DFT results

When free holes in hexagonal potassium dimesoperiodate (K4I2O9) (space group P63/mmc, No. 194) is calculated with r2SCAN + spin-orbit coupling (remark: The holes are so heavy that they may hop rather than move in bands, which the calculation assumes), the thermoelectric power at 300 K and a carrier density of 1e+18 cm⁻³ is 687 uV/K, the thermoelectric power at 300 K and a carrier density of 1e+19 cm⁻³ is 488 uV/K, the thermoelectric power at 300 K and a carrier density of 1e+20 cm⁻³ is 291 uV/K and the thermoelectric power at 300 K and a carrier density of 1e+21 cm⁻³ is 99 uV/K.
We ran HSE06 + spin-orbit coupling on free holes in monoclinic BaAs2F8 (space group C2/m, No. 12) and found that its thermoelectric power at 300 K and a carrier density of 1e+18 cm⁻³ is 704 uV/K, its thermoelectric power at 300 K and a carrier density of 1e+19 cm⁻³ is 506 uV/K, its thermoelectric power at 300 K and a carrier density of 1e+20 cm⁻³ is 310 uV/K and its thermoelectric power at 300 K and a carrier density of 1e+21 cm⁻³ is 130 uV/K.